At the r2SCAN meta-GGA level, LaMoN3 (No. 6) shows an electrons per atom (filled shells, La 5d) of 1.3, a band centre from the valence band top (filled shells, La 5d) of -3.27 eV, an electrons per atom (filled shells, La 4f) of 0.2, a band centre from the valence band top (filled shells, La 4f) of -2.01 eV, an electrons per atom (filled shells, Mo 4d) of 3.7 and a band centre from the valence band top (filled shells, Mo 4d) of -4.40 eV.
According to r2SCAN meta-GGA, SrZn2Si2 (No. 11) has an electrons per atom (filled shells, Zn 3d) of 9.9, a band centre from the Fermi level (filled shells, Zn 3d) of -7.91 eV, an electrons per atom (filled shells, Si 3p) of 3.8 and a band centre from the Fermi level (filled shells, Si 3p) of -3.13 eV.
At the r²SCAN+rVV10 level, Cs6HCl2F3 (No. 12) shows an electrons per atom (filled shells, F 2p) of 5.9 and a band centre from the valence band top (filled shells, F 2p) of -3.06 eV.
According to r2SCAN meta-GGA, Ca3Ag4Zn2 (C2/m) has an electrons per atom (filled shells, Ag 4d) of 9.9, a band centre from the Fermi level (filled shells, Ag 4d) of -5.11 eV, an electrons per atom (filled shells, Zn 3d) of 10 and a band centre from the Fermi level (filled shells, Zn 3d) of -7.48 eV.
At the r²SCAN+rVV10 level, Sr3Zn2Sb4 (C2/m) shows an electrons per atom (filled shells, Zn 3d) of 10, a band centre from the Fermi level (filled shells, Zn 3d) of -7.44 eV, an electrons per atom (filled shells, Sb 5s) of 1.8, a band centre from the Fermi level (filled shells, Sb 5s) of -9.25 eV, an electrons per atom (filled shells, Sb 5p) of 4.5 and a band centre from the Fermi level (filled shells, Sb 5p) of -2.29 eV.
At the r2SCAN meta-GGA level, La2Ag4Ga3Sn (No. 115) shows an electrons per atom (filled shells, Sn 5p) of 2.8 and a band centre from the Fermi level (filled shells, Sn 5p) of -2.99 eV.
At the r2SCAN meta-GGA level, ZrRhPdZn (No. 119) shows an electrons per atom (filled shells, Zn 3d) of 10 and a band centre from the Fermi level (filled shells, Zn 3d) of -7.37 eV.
At the r2SCAN meta-GGA level, La2Au4Ge3Bi (No. 115) shows an electrons per atom (filled shells, Ge 4s) of 1.6, a band centre from the Fermi level (filled shells, Ge 4s) of -8.63 eV, an electrons per atom (filled shells, Ge 4p) of 3.0, a band centre from the Fermi level (filled shells, Ge 4p) of -3.34 eV, an electrons per atom (filled shells, Bi 6s) of 1.8 and a band centre from the Fermi level (filled shells, Bi 6s) of -11.17 eV.
According to r2SCAN meta-GGA, K2PbF6 (P-3m1) has an electrons per atom (filled shells, F 2p) of 5.6 and a band centre from the valence band top (filled shells, F 2p) of -0.86 eV.
According to r2SCAN meta-GGA, MgSn3 (No. 221) has an electrons per atom (filled shells, Sn 5s) of 1.7, a band centre from the Fermi level (filled shells, Sn 5s) of -6.70 eV, an electrons per atom (filled shells, Sn 5p) of 2.6 and a band centre from the Fermi level (filled shells, Sn 5p) of -3.32 eV.
According to r2SCAN meta-GGA, Y2Ag3Si (No. 69) has an electrons per atom (filled shells, Y 4d) of 2.1, a band centre from the Fermi level (filled shells, Y 4d) of -2.23 eV, an electrons per atom (filled shells, Ag 4d) of 9.7, a band centre from the Fermi level (filled shells, Ag 4d) of -5.23 eV, an electrons per atom (filled shells, Si 3p) of 3.4 and a band centre from the Fermi level (filled shells, Si 3p) of -2.44 eV.
According to r2SCAN meta-GGA, NdCuW2O8 (No. 2) has an electrons per atom (filled shells, Nd 5d) of 1.0, a band centre from the valence band top (filled shells, Nd 5d) of -5.25 eV, an electrons per atom (filled shells, Cu 3d) of 9.6, a band centre from the valence band top (filled shells, Cu 3d) of -0.77 eV, an electrons per atom (filled shells, W 5d) of 3.1 and a band centre from the valence band top (filled shells, W 5d) of -6.27 eV.
At the r2SCAN meta-GGA level, Tl3Mn2ScSe6 (No. 12) shows an electrons per atom (filled shells, Tl 6s) of 1.8, a band centre from the Fermi level (filled shells, Tl 6s) of -4.94 eV, an electrons per atom (filled shells, Tl 6p) of 1.0, an electrons per atom (filled shells, Mn 3d) of 5.3, a band centre from the Fermi level (filled shells, Mn 3d) of -3.33 eV and an electrons per atom (filled shells, Sc 3d) of 1.6.
At the r2SCAN meta-GGA level, NdMnPO (No. 129) shows an electrons per atom (filled shells, O 2p) of 4.8 and a band centre from the valence band top (filled shells, O 2p) of -3.74 eV.
According to r2SCAN meta-GGA, La7Ga3N2 (No. 65) has an electrons per atom (filled shells, La 5d) of 1.9, a band centre from the Fermi level (filled shells, La 5d) of -1.68 eV, an electrons per atom (filled shells, La 4f) of 0.2, a band centre from the Fermi level (filled shells, La 4f) of -1.74 eV, an electrons per atom (filled shells, Ga 4s) of 1.3 and a band centre from the Fermi level (filled shells, Ga 4s) of -5.60 eV.
According to r2SCAN meta-GGA, Ag7Ga5 (C2/m) has an electrons per atom (filled shells, Ag 4d) of 9.8, a band centre from the Fermi level (filled shells, Ag 4d) of -5.27 eV, an electrons per atom (filled shells, Ga 4s) of 1.3, a band centre from the Fermi level (filled shells, Ga 4s) of -6.09 eV, an electrons per atom (filled shells, Ga 4p) of 2.3 and a band centre from the Fermi level (filled shells, Ga 4p) of -3.78 eV.
According to r2SCAN meta-GGA, CaLaGaO4 (No. 62) has an electrons per atom (filled shells, Ga 4p) of 0.8, a band centre from the valence band top (filled shells, Ga 4p) of -2.45 eV, an electrons per atom (filled shells, O 2p) of 5.0 and a band centre from the valence band top (filled shells, O 2p) of -1.27 eV.
According to r2SCAN meta-GGA, Cr4GeC2S (No. 187) has an electrons per atom (filled shells, C 2p) of 3.4, a band centre from the Fermi level (filled shells, C 2p) of -4.34 eV, an electrons per atom (filled shells, S 3p) of 4.6 and a band centre from the Fermi level (filled shells, S 3p) of -5.18 eV.
At the r2SCAN meta-GGA level, Rb4AgCd3F12 (Im-3m) shows an electrons per atom (filled shells, F 2p) of 5.8 and a band centre from the valence band top (filled shells, F 2p) of -3.18 eV.
According to r2SCAN meta-GGA, TiRhGe (No. 189) has an electrons per atom (filled shells, Ti 3d) of 2.8, a band centre from the Fermi level (filled shells, Ti 3d) of -2.08 eV, an electrons per atom (filled shells, Rh 4d) of 8.3, a band centre from the Fermi level (filled shells, Rh 4d) of -3.23 eV, an electrons per atom (filled shells, Ge 4s) of 1.4 and a band centre from the Fermi level (filled shells, Ge 4s) of -9.78 eV.
At the r2SCAN meta-GGA level, MgRhIrO6 (No. 163) shows an electrons per atom (filled shells, Rh 4d) of 6.9, a band centre from the Fermi level (filled shells, Rh 4d) of -3.39 eV, an electrons per atom (filled shells, Ir 5d) of 6.2, a band centre from the Fermi level (filled shells, Ir 5d) of -4.80 eV, an electrons per atom (filled shells, O 2p) of 4.9 and a band centre from the Fermi level (filled shells, O 2p) of -3.92 eV.
According to r2SCAN meta-GGA, Ni4BiSb12 (No. 204) has an electrons per atom (filled shells, Sb 5s) of 1.8, a band centre from the Fermi level (filled shells, Sb 5s) of -9.50 eV, an electrons per atom (filled shells, Sb 5p) of 3.3 and a band centre from the Fermi level (filled shells, Sb 5p) of -3.50 eV.
At the r2SCAN meta-GGA level, Ba3Zn2In2Sn4 (No. 164) shows an electrons per atom (filled shells, Ba 5p) of 6.0, a band centre from the Fermi level (filled shells, Ba 5p) of -14.09 eV, an electrons per atom (filled shells, Zn 3d) of 10, a band centre from the Fermi level (filled shells, Zn 3d) of -7.55 eV, an electrons per atom (filled shells, In 5s) of 1.1 and a band centre from the Fermi level (filled shells, In 5s) of -6.01 eV.
According to r2SCAN meta-GGA, Na4LaSc3Se8 (No. 166) has an electrons per atom (filled shells, La 5d) of 1.9, an electrons per atom (filled shells, La 4f) of 0.2, a band centre from the valence band top (filled shells, La 4f) of -1.06 eV, an electrons per atom (filled shells, Sc 3d) of 1.6, an electrons per atom (filled shells, Se 4p) of 4.9 and a band centre from the valence band top (filled shells, Se 4p) of -1.81 eV.
According to r2SCAN meta-GGA, SrPbGeO4 (No. 19) has an electrons per atom (filled shells, Ge 4p) of 1.0, a band centre from the valence band top (filled shells, Ge 4p) of -3.60 eV, an electrons per atom (filled shells, O 2p) of 5.1 and a band centre from the valence band top (filled shells, O 2p) of -1.95 eV.
According to r2SCAN meta-GGA, AgAu2 (Cmcm) has an electrons per atom (filled shells, Ag 4d) of 9.9, a band centre from the Fermi level (filled shells, Ag 4d) of -4.61 eV, an electrons per atom (filled shells, Au 5d) of 9.8 and a band centre from the Fermi level (filled shells, Au 5d) of -4.29 eV.
At the r2SCAN meta-GGA level, IrPd5 (P-6m2) shows an electrons per atom (filled shells, Ir 5d) of 7.8, a band centre from the Fermi level (filled shells, Ir 5d) of -3.35 eV, an electrons per atom (filled shells, Pd 4d) of 9.2 and a band centre from the Fermi level (filled shells, Pd 4d) of -2.67 eV.
According to r2SCAN meta-GGA, Y3Rh3Ga8 (No. 71) has an electrons per atom (filled shells, Ga 4p) of 2.2 and a band centre from the Fermi level (filled shells, Ga 4p) of -3.30 eV.
At the r2SCAN meta-GGA level, Li3CdSi (No. 63) shows an electrons per atom (filled shells, Cd 4d) of 10, a band centre from the Fermi level (filled shells, Cd 4d) of -9.16 eV, an electrons per atom (filled shells, Si 3p) of 4.1 and a band centre from the Fermi level (filled shells, Si 3p) of -1.92 eV.
According to r²SCAN+U, Cu2RuO5 (C2/m) has an electrons per atom (filled shells, Cu 3d) of 9.2, a band centre from the valence band top (filled shells, Cu 3d) of -4.08 eV, an electrons per atom (filled shells, Ru 4d) of 5.5, a band centre from the valence band top (filled shells, Ru 4d) of -5.77 eV, an electrons per atom (filled shells, O 2p) of 4.9 and a band centre from the valence band top (filled shells, O 2p) of -4.28 eV.
At the r2SCAN meta-GGA level, Ag2MgZr2F14 (C2/m) shows an electrons per atom (filled shells, Ag 4d) of 9.3, a band centre from the valence band top (filled shells, Ag 4d) of -2.05 eV, an electrons per atom (filled shells, Zr 4d) of 1.5, a band centre from the valence band top (filled shells, Zr 4d) of -4.25 eV, an electrons per atom (filled shells, F 2p) of 5.6 and a band centre from the valence band top (filled shells, F 2p) of -3.13 eV.
According to r²SCAN+rVV10, Na2MgZr2Te6 (C2/m) has an electrons per atom (filled shells, Zr 4d) of 2.7, an electrons per atom (filled shells, Te 5s) of 1.8, a band centre from the valence band top (filled shells, Te 5s) of -10.82 eV, an electrons per atom (filled shells, Te 5p) of 4.8 and a band centre from the valence band top (filled shells, Te 5p) of -2.37 eV.